With PW91, we obtain for ordered In0.5Ga0.5Bi(001) surface (P42/nmc, #137) (4.9 Å film) a work function of 4.4 eV.

With PBE+D3(BJ), we obtain for the neutral hafnium self-interstitial in SnZrHfS6 (P3m1, #156) (36-atom cell) a largest shift of a host atom of 2.796 Å.

Calculations on a neutral tungsten-site vacancy in WTaS3Te (P3m1, #156) (24-atom cell) with r2SCAN+rVV10 (remark: doubtful) yield a density of states within about 0.4 eV of the Fermi level of 0.524 states/eV per atom.

Calculations on a neutral copper interstitial in ordered Cd0.5Zn0.5Te (P3m1, #156) (36-atom cell, from the pure elements) with PBEsol (remark: doubtful) yield a formation energy of 1.7 eV.

Calculations on a neutral tellurium-on-antimony antisite (next to 3 Se and 3 Te) in a sheet of Sb2Se2Te (35-atom cell, from the pure elements) with PBE (remark: doubtful: it includes the strain energy of another functional's geometry) yield a formation energy of 1.4 eV.

Calculations on Ga9In2AlN12 (P31m, #157) with PET-OMat-S+D3(BJ) (machine-learned potential) yield a shear modulus (Hill average) of 97.62 GPa, a Young's modulus (Hill average) of 245.3 GPa, a highest zone-centre vibration of the computed cell of 746.3 cm⁻¹, an energy of mixing from InGa3N4 and AlGa3N4 in the P3m1 structure of -9.403 meV/atom, a Poisson's ratio (Hill average) of 0.256 and a Vickers hardness (empirical estimate) of 14.74 GPa.

With PBEsol, we obtain for germanium substituting for antimony in CuSrSb (P63/mmc, #194) (1 in 8) (remark: doubtful) a substitution energy of 0.8 eV.

With LDA, we obtain for TiGeSi(110) surface (Fdd2, #43) (4.2 Å film) a density of states within about 0.2 eV of the Fermi level of 0.749 states/eV per atom.

With r2SCAN+rVV10, we obtain for a neutral indium-site vacancy in Al2GaInN4 (P-42m, #111) (32-atom cell, from the pure elements) a formation energy of 5.9 eV.

Calculations on a neutral Se-on-Te antisite in Hf2SSe2Te (P3m1) (24-atom cell) with PBE+D3(BJ) yield a mean outward shift of the defect site's first shell of neighbours of -0.042 Å and a largest shift of a host atom of 0.042 Å.

With GFN1-xTB (tight binding), we obtain for ordered Sn0.375Ge0.375Si0.25 (Fmm2, #42) a longitudinal speed of sound in a polycrystal of 4.572 km/s, a transverse speed of sound in a polycrystal of 2.264 km/s and an elastic Debye temperature of 253.5 K.

With r²SCAN, we obtain for NiPt7GeSi7 (Pm) a density of states within about 0.4 eV of the Fermi level of 0.242 states/eV per atom and an energy of mixing from Ni8GeSi7 and Pt8GeSi7 in the Pm structure of 1.900 meV/atom.

With PBEsol, we obtain for a sheet of NbWS4 (Pmma) (1 layer) a density of states within about 0.2 eV of the Fermi level of 0.454 states/eV per atom.

With LDA, we obtain for Cu substituting for Zn in a sheet of ZnGa2S4 (1 in 4) a work function of 5.0 eV.

Calculations on a freestanding sheet of VHfSe4 (P2/m, #10) (2 layers) with PBE+D3(BJ) yield a cleavage energy of 0.5 J/m2.

Calculations on tantalum substituting for hafnium (site 3 of 3) in Hf3S5Se (P3m1, #156) (1 in 12) with r2SCAN+D3(BJ) (remark: doubtful: the moment doesn't fit the electron count, so bands are partly filled on this k-mesh) yield a net spin moment of the cell of 0.508 μB and a largest spin moment on one atom of 0.263 μB.